{"formula": "(11-20) SrPb2Te3 surface", "sg": "P-3m1, no. 164", "case": "6.9 Å film", "xc": "HLE16", "IP [eV]": 5.04}
{"formula": "BaCrO4", "sg": "Cmcm", "case": "(100) surface, 7.7 Å film", "xc": "DFT-PBEsol", "IP [eV]": 7.16}
{"formula": "(010) SrTaF7 surface", "sg": "P21/m, no. 11", "case": "7.2 Å film", "xc": "DFT-PBEsol", "IP [eV]": 9.34}
{"formula": "Ba4CaTe5", "sg": "R-3m", "case": "(11-20) surface, 9.6 Å film", "xc": "HISS", "IP [eV]": 4.76}